Formula, Case, Functional, Remark, Result
Al(CH3)BrCl adsorbed on Al-terminated Al3Ta(110), -, rev-vdW-DF2, -, intramolecular C–H bond length of the adsorbed species 1.10 angstrom; intramolecular Al–Cl bond length of the adsorbed species 2.39 angstrom
CH3C(N)NC adsorbed on Al/Co-terminated CoAl(110), -, rev-vdW-DF2, the program warned about an electronic state, intramolecular C–H bond length of the adsorbed species 1.10 angstrom
"CH4 adsorbate on NiSi2(111), Si-terminated", -, rev-vdW-DF2, -, intramolecular C–H bond length of the adsorbed species 1.10 angstrom
SiCl3CH3 on the Ni/Si-terminated (111) surface of NiSi, -, rev-vdW-DF2, -, intramolecular C–H bond length of the adsorbed species 1.10 angstrom; intramolecular C–Si bond length of the adsorbed species 1.84 angstrom; d_max(Si-Cl) within the adsorbate 2.07 angstrom
"CH4 adsorbed on the CH3-precovered (8.5 nm⁻²), Al/Ni-terminated NiAl(110) surface", 0.94 nm² surface supercell, rev-vdW-DF2, -, intramolecular C–H bond length of the adsorbed species 1.10 angstrom